DFT results

Li5CuSe3 (Imm2) | r2SCAN with spin-orbit coupling | valley splitting energy at the top of the valence band with the r2SCAN meta-GGA: 0.000 meV
cubic cesium lead bromide | r2SCAN with spin-orbit coupling | valley splitting energy at the top of the valence band with the r2SCAN meta-GGA: 0.000 meV
HfGeTe4 (Cmc21) | r2SCAN with spin-orbit coupling | valley splitting energy at the top of the valence band with the r2SCAN meta-GGA: 0.000 meV
vacancy-ordered double perovskite potassium hexabromopalladate(IV) | r2SCAN with spin-orbit coupling | valley splitting energy at the top of the valence band with the r2SCAN meta-GGA: 0.000 meV
KBiP2S6 (P2_1) | r2SCAN with spin-orbit coupling | valley splitting energy at the top of the valence band with the r2SCAN meta-GGA: 0.000 meV
Zr3Rh2IrBi3 (Imm2) | r2SCAN with spin-orbit coupling | valley splitting energy at the top of the valence band with the r2SCAN meta-GGA: 0.000 meV
Cs2K4TlP3 (P1) | r2SCAN with spin-orbit coupling | valley splitting energy at the top of the valence band with the r2SCAN meta-GGA: 10 meV
PdICl (Pca21) | r2SCAN with spin-orbit coupling | valley splitting energy at the top of the valence band with the r2SCAN meta-GGA: 0.000 meV
LuCuTe2 (P2/m) | r2SCAN with spin-orbit coupling | valley splitting energy at the top of the valence band with the r2SCAN meta-GGA: 0.000 meV
Li2ZrS3 (C2/c) | r2SCAN with spin-orbit coupling | valley splitting energy at the top of the valence band with the r2SCAN meta-GGA: 0.000 meV
Ge4TeSe3 (P3m1) | r2SCAN with spin-orbit coupling | valley splitting energy at the top of the valence band with the r2SCAN meta-GGA: 0.000 meV
Ta4Co5As5 (I-4) | r2SCAN with spin-orbit coupling | valley splitting energy at the top of the valence band with the r2SCAN meta-GGA: 1 meV
Ag3BiS3 (R3c) | r2SCAN with spin-orbit coupling | valley splitting energy at the top of the valence band with the r2SCAN meta-GGA: 0.000 meV
HfSe2S (P2_1/m) | r2SCAN with spin-orbit coupling | valley splitting energy at the top of the valence band with the r2SCAN meta-GGA: 0.000 meV